- trigonal Cu<sub>3</sub>WSe<sub>5</sub> [P-3]: r2SCAN+rVV10 theoretical density 6.90 g/cc, energy relative to competing phases 37 meV per atom, cohesive energy E<sub>c</sub> 4.11 eV/atom, DOS(E<sub>F</sub>) 0.33 per eV per atom
- B2As [C2/m]: HSE calculated direct band gap 2.36 eV
- orthorhombic CuSi<sub>2</sub>N<sub>3</sub> (100) [Imm2]: r²SCAN surface energy γ 2.23 J/m²
- orthorhombic Cu<sub>2</sub>GeSb<sub>2</sub>S<sub>6</sub> [Cmc2<sub>1</sub>], non-spin-polarized: optB86b-vdW theoretical density 4.08 g/cc
- Li2SnF6 [P42/mnm]: r2SCAN+U+rVV10 calculated direct band gap 6.20 eV
- BaGa2GeSe6 [P32], no spin: r²SCAN heat of formation -0.98 eV/atom
- TiTaBi2 [C2/m]: r2SCAN+rVV10 total magnetic moment per atom 0.00 Bohr magnetons per atom
- orthorhombic AlTiSe<sub>3</sub> [Cmc2<sub>1</sub>]: HSE06+D3 heat of formation -1.14 eV/atom
- rhombohedral HgBF<sub>4</sub> [R-3m]: G0W0 from r2SCAN (with r2SCAN's spin-orbit coupling added) calculated E<sub>g</sub>^dir (G0W0+SOC) 6.34 eV, calculated G0W0+SOC direct–fundamental gap difference 0.49 eV
- tetragonal LaMnRhO<sub>4</sub> [P4/nmm]: r2SCAN+U (remark: the magnetic order is undecided) total magnetic moment per atom 0.63 Bohr magnetons per atom
- orthorhombic ScNiGa [Pnma]: r²SCAN heat of formation -0.68 eV/atom
- monoclinic Cu<sub>2</sub>RuO<sub>5</sub> [P2<sub>1</sub>/c]: r²SCAN theoretical density 6.30 g/cc, energy relative to competing phases 47 meV per atom, cohesive energy E<sub>c</sub> 4.35 eV/atom, DOS(E<sub>F</sub>) 0.49 per eV per atom
- CoSn2O2F3 [P21/c]: r2SCAN+U+rVV10 theoretical density 5.34 g/cc, energy relative to competing phases 48 meV per atom
- hexagonal La<sub>2</sub>Be<sub>2</sub>GeSi (0001) [P-6m2]: r²SCAN surface energy γ 1.48 J/m²
- monoclinic Pt<sub>3</sub>AgO [C2/m]: r²SCAN V/N 14.8 Å³/atom
- cubic Y<sub>3</sub>TiO<sub>6</sub> [Ia-3]: r2SCAN+U (remark: the magnetic order is undecided) maximum local magnetic moment 0.73 Bohr magnetons, saturation magnetic polarisation J<sub>s</sub> 0.08 T, energy change from FM to the most stable non-FM ordering 0.0 meV per magnetic atom
- Zn2ScAlS5 [R3m], (0001) surface: r2SCAN+rVV10 (remark: may be polar) surface energy γ 0.67 J/m²
- BaMgSb2 [Pnma]: r2SCAN+rVV10 total magnetic moment per atom 0.00 Bohr magnetons per atom
- Y2Ti2O7 [C2/m]: GGA-PBEsol theoretical density 4.00 g/cc, energy relative to competing phases 45 meV per atom [lab value: Y2Ti2O7 (Fd-3m): density 5030 kg/m³]
- rhombohedral LiNbN<sub>2</sub> [R-3m]: SCAN calculated direct band gap 1.65 eV
- orthorhombic Ba<sub>2</sub>GaO<sub>3</sub> [Cmc2<sub>1</sub>]: r²SCAN theoretical density 5.59 g/cc, cohesive energy E<sub>c</sub> 5.03 eV/atom
- orthorhombic SrNi<sub>5</sub>P<sub>3</sub> [Cmcm]: r²SCAN V/N 13.4 Å³/atom
- tetragonal La<sub>3</sub>MoAs<sub>5</sub> [P4/nmm]: r2SCAN+rVV10 theoretical density 6.50 g/cc, energy relative to competing phases 162 meV per atom, cohesive energy E<sub>c</sub> 4.94 eV/atom, DOS(E<sub>F</sub>) 0.33 per eV per atom
- orthorhombic Zn<sub>2</sub>VN<sub>3</sub> [Cmc2<sub>1</sub>]: r²SCAN V/N 11.5 Å³/atom
- orthorhombic ZnGeSb<sub>2</sub> [Pmma]: r2SCAN+rVV10 V/N 28.1 Å³/atom
- Y2Sc3Ni3 [P21/c]: r²SCAN theoretical density 4.99 g/cc, energy relative to competing phases 18 meV per atom, cohesive energy E<sub>c</sub> 4.62 eV/atom, DOS(E<sub>F</sub>) 1.03 per eV per atom
- tetragonal NaBaTaReO<sub>6</sub> (001) [P4<sub>2</sub>/mmc]: r²SCAN valence band maximum below the vacuum level 2.51 eV
- triclinic La<sub>2</sub>ZnNiS<sub>6</sub> [P1]: r2SCAN+rVV10 theoretical density 4.72 g/cc, energy relative to competing phases 82 meV per atom, cohesive energy E<sub>c</sub> 4.88 eV/atom, DOS(E<sub>F</sub>) 0.11 per eV per atom
- Zn3Mn5O8 [I-43m]: r2SCAN+U energy gain ΔE of the lowest spin order identified, collinear or noncollinear, vs. the candidate's own order 12.7 meV per magnetic atom, energy lowering due to spin noncollinearity with the structure frozen 14.0 meV per magnetic atom, angle between the nearest non-collinear spins 119 degrees, energy gain of noncollinear order over the lowest collinear state 12.6 meV per magnetic atom, noncoplanar stabilization energy relative to the most stable coplanar or collinear spin configuration 0.0 meV per magnetic atom, energy of the FM state above the lowest magnetic order (collinear or noncollinear) 134 meV per magnetic atom
- tetragonal Sc<sub>2</sub>FeRh<sub>5</sub>B<sub>2</sub> [P4/mbm]: r²SCAN bulk elastic modulus 213 GPa
- orthorhombic PO<sub>2</sub> [Pmn2<sub>1</sub>]: r2SCAN+rVV10 theoretical density 2.82 g/cc, cohesive energy E<sub>c</sub> 5.03 eV/atom [lab value: PO2 (phase not stated): density 2.54 g/cm³ (294 K, orthorhombic)]
- monoclinic Zn<sub>3</sub>Te<sub>2</sub>Se [Cc]: r2SCAN+rVV10 heat of formation -0.62 eV/atom